Computed values

r²SCAN predicts that GaAl2N3 (Cmc21) has a magnetic moment of 0.0 μB per atom. r²SCAN predicts that Sr4V4O11 (Pm) has a magnetic moment of 0.0 μB per atom. HSE06 gives In2GeS (I-42d) a magnetic moment of 0.0 μB per atom. r²SCAN gives TmNiGe (Pnma) (remark: 4f moments left out) a magnetic moment of 0.0 μB per atom. HSE06+D3 gives La3Ga5O12 (lanthanum gallium garnet) (Ia-3d) a magnetic moment of 0.0 μB per atom. HSE06 gives chalcopyrite BeGeP2 a magnetic moment of 0.0 μB per atom. HSE06 gives CaSn(BO3)2 (R-3) a magnetic moment of 0.0 μB per atom. r²SCAN predicts that LaCo2Ge2 (I4/mmm) has a magnetic moment of 0.0 μB per atom. r2SCANh gives Ba8ZrTi7O24 (I4mm) a magnetic moment of 0.0 μB per atom. r²SCAN gives beta-Sr2SiO4 (P21/c) a magnetic moment of 0.0 μB per atom. r2SCAN+rVV10 predicts that ZnMnAl4Se8 (P-4) has a magnetic moment of 0.0 μB per atom. vdW-DF-cx gives Fe5B2 (C2/c) a magnetic moment of 1.4 μB per atom. r²SCAN gives filled beta-Mn-type Mo3Pt2N a magnetic moment of 0.0 μB per atom. r2SCAN+rVV10 gives Ca2HgSe3 (Cc) a magnetic moment of 0.0 μB per atom. r²SCAN gives FePd7 (I4/mmm) a magnetic moment of 0.7 μB per atom. r2SCANh gives La4Ti5Te3O24 (P1) a magnetic moment of 0.0 μB per atom. HSE06 predicts that Al2SbP (P-4m2) has a magnetic moment of 0.0 μB per atom. r²SCAN gives TlV3O9 (C2/c) a magnetic moment of 0.0 μB per atom. r2SCAN+U gives spinel cadmium manganite a magnetic moment of 0.0 μB per atom. r2SCAN+rVV10 gives In2GeTe (I-42d) a magnetic moment of 0.0 μB per atom. r²SCAN predicts that TiMoAl6 (P4/mmm) has a magnetic moment of 0.0 μB per atom. r²SCAN predicts that Y3Rh2Cu (P4/mmm) has a magnetic moment of 0.0 μB per atom. r²SCAN gives NaGaP (C2/m) a magnetic moment of 0.0 μB per atom. HSE06+D3 gives RhTe6Br3 (R-3c) a magnetic moment of 0.0 μB per atom.